{"formula": "Ag3GeS4", "sg": "I-42m, tetragonal", "xc": "HSE06", "C33 [GPa]": 71.53, "C44 [GPa]": 19.49, "Voigt-Reuss-Hill Poisson ratio ν_VRH": 0.390, "v_L (polycrystal) [km s⁻¹]": 3.964, "polycrystalline shear wave velocity [km s⁻¹]": 1.681, "Debye temperature derived from elastic moduli [K]": 200.1}
{"formula": "PdPtNiSi3", "sg": "R3m, rhombohedral", "xc": "GGA-PBEsol", "C33 [GPa]": 234.6, "C44 [GPa]": 63.59, "Voigt-Reuss-Hill Poisson ratio ν_VRH": 0.394, "v_L (polycrystal) [km s⁻¹]": 4.909, "polycrystalline shear wave velocity [km s⁻¹]": 2.055, "Debye temperature derived from elastic moduli [K]": 283.1}
{"formula": "HfZr3Cl8", "sg": "R3m, rhombohedral", "xc": "BEEF-vdW", "C33 [GPa]": 30.49, "C44 [GPa]": 4.40, "maximum zone-centre vibrational frequency of the computational cell [cm⁻¹]": 325.2, "alloy formation enthalpy from the R3m parent compounds ZrCl2 and HfCl2 [meV atom⁻¹]": -0.342, "Voigt-Reuss-Hill Poisson ratio ν_VRH": 0.260}
{"formula": "CaNiAsN", "sg": "P4/nmm, tetragonal", "xc": "GGA-PBEsol", "C33 [GPa]": 232.3, "C44 [GPa]": 66.50, "Voigt-Reuss-Hill Poisson ratio ν_VRH": 0.300, "v_L (polycrystal) [km s⁻¹]": 5.796, "polycrystalline shear wave velocity [km s⁻¹]": 3.098, "Debye temperature derived from elastic moduli [K]": 422.3}
{"formula": "NaGeAs", "sg": "P63mc, hexagonal", "xc": "GGA-PBEsol", "C33 [GPa]": 50.78, "C44 [GPa]": 16.24, "Voigt-Reuss-Hill Poisson ratio ν_VRH": 0.236, "v_L (polycrystal) [km s⁻¹]": 4.120, "polycrystalline shear wave velocity [km s⁻¹]": 2.421, "Debye temperature derived from elastic moduli [K]": 279.7}
{"formula": "Ti2SnS5Se", "sg": "P3m1", "xc": "rVV10", "C33 [GPa]": 41.23, "C44 [GPa]": 9.85, "Voigt-Reuss-Hill Poisson ratio ν_VRH": 0.256}
{"formula": "K2Ca2SbAs", "sg": "P4mm", "xc": "GGA-PBEsol", "C33 [GPa]": 34.72, "C44 [GPa]": 6.52, "Voigt-Reuss-Hill Poisson ratio ν_VRH": 0.288, "v_L (polycrystal) [km s⁻¹]": 3.545, "polycrystalline shear wave velocity [km s⁻¹]": 1.933, "Debye temperature derived from elastic moduli [K]": 195.9}
{"formula": "HfPS", "sg": "P4/nmm, tetragonal", "xc": "GGA-PBEsol", "C33 [GPa]": 208.6, "C44 [GPa]": 70.19, "ħω_p (directional average) [eV]": 5.185, "ħω_p,ab [eV]": 6.149, "intraband plasma frequency ω_p (E ∥ c) [eV]": 2.238, "orientation-averaged ρλ product [10⁻¹⁶ Ω m²]": 14.89}
{"formula": "SrLaAg2As2", "sg": "P-3m1", "xc": "GGA-PBEsol", "C33 [GPa]": 73.66, "C44 [GPa]": 34.00, "ħω_p (directional average) [eV]": 2.643, "ħω_p,ab [eV]": 3.050, "intraband plasma frequency ω_p (E ∥ c) [eV]": 1.533, "orientation-averaged ρλ product [10⁻¹⁶ Ω m²]": 29.43}
{"formula": "CaLa2Ga3", "sg": "P4/mmm, tetragonal", "xc": "HSE06", "C33 [GPa]": 73.77, "C44 [GPa]": 38.00, "Voigt-Reuss-Hill Poisson ratio ν_VRH": 0.245, "v_L (polycrystal) [km s⁻¹]": 3.958, "polycrystalline shear wave velocity [km s⁻¹]": 2.302, "Debye temperature derived from elastic moduli [K]": 256.0}
{"formula": "AlYZn4", "sg": "P6/mmm", "xc": "HSE06", "C33 [GPa]": 125.3, "C44 [GPa]": 25.89, "Voigt-Reuss-Hill Poisson ratio ν_VRH": 0.296, "v_L (polycrystal) [km s⁻¹]": 4.565, "polycrystalline shear wave velocity [km s⁻¹]": 2.457, "Debye temperature derived from elastic moduli [K]": 312.3}
{"formula": "Y3CuAl3Sn2", "sg": "P-62m, hexagonal", "xc": "GGA-PBEsol", "C33 [GPa]": 144.8, "C44 [GPa]": 67.52, "Voigt-Reuss-Hill Poisson ratio ν_VRH": 0.251, "v_L (polycrystal) [km s⁻¹]": 5.041, "polycrystalline shear wave velocity [km s⁻¹]": 2.907, "Debye temperature derived from elastic moduli [K]": 346.9}
{"formula": "Hf2Ta3Pt", "sg": "R-3m, rhombohedral", "xc": "HSE06", "C33 [GPa]": 321.9, "C44 [GPa]": 86.89, "Voigt-Reuss-Hill Poisson ratio ν_VRH": 0.306, "v_L (polycrystal) [km s⁻¹]": 4.339, "polycrystalline shear wave velocity [km s⁻¹]": 2.295, "Debye temperature derived from elastic moduli [K]": 285.4}
{"formula": "BaMgCuAs2", "sg": "I-4m2", "xc": "HSE06", "remark": "doubtful: it relaxed to a cell whose proportions differ from the given one's by over 8%", "C33 [GPa]": 63.80, "C44 [GPa]": 28.49, "Voigt-Reuss-Hill Poisson ratio ν_VRH": 0.270, "v_L (polycrystal) [km s⁻¹]": 4.057, "polycrystalline shear wave velocity [km s⁻¹]": 2.276, "Debye temperature derived from elastic moduli [K]": 265.9}
{"formula": "ScGeTe", "sg": "P4/nmm, tetragonal", "xc": "GGA-PBEsol", "C33 [GPa]": 113.0, "C44 [GPa]": 37.76, "ħω_p (directional average) [eV]": 5.385, "ħω_p,ab [eV]": 6.035, "intraband plasma frequency ω_p (E ∥ c) [eV]": 3.762, "orientation-averaged ρλ product [10⁻¹⁶ Ω m²]": 12.64}
{"formula": "HfMoCN", "sg": "P31m, trigonal", "xc": "GGA-PBEsol", "C33 [GPa]": 546.1, "C44 [GPa]": 131.2, "Voigt-Reuss-Hill Poisson ratio ν_VRH": 0.307, "v_L (polycrystal) [km s⁻¹]": 6.273, "polycrystalline shear wave velocity [km s⁻¹]": 3.311, "Debye temperature derived from elastic moduli [K]": 485.6}